When gaseous Mo(NtBu)2(OH)2⁻ (doublet, anion of: bis(tert-butylimido)dihydroxomolybdenum) is calculated with ωB97X-D3(BJ), the shortest centre–ligand Mo–N bond distance is 1.753 Å, the longest Mo–N distance from the central atom to a ligand is 1.771 Å, the shortest centre–ligand Mo–O bond distance is 1.987 Å, the longest Mo–O distance from the central atom to a ligand is 2.015 Å, the N-Mo-N bond angle is 114 degrees and the smallest N–Mo–O valence angle is 114 degrees.